the Ta-Nb-Ru compound TaNbRu2 (P4/mmm) was studied in PET-MAD-S 1.6 (machine-learned potential), where its C44 equals 33.73 GPa, its VRH Poisson's ratio equals 0.383, its polycrystalline longitudinal sound velocity equals 4.580 km s⁻¹, its aggregate shear-wave velocity V_S equals 1.998 km s⁻¹ and its Debye temperature from elastic constants equals 267.0 K.